Simulation summary

At the DFT-r2SCAN level, SrWN3 [C2/m] shows a Sr-projected mean phonon frequency of 134 cm^-1, a W-projected mean phonon frequency of 183 cm^-1 and a N-projected mean phonon frequency of 523 cm^-1.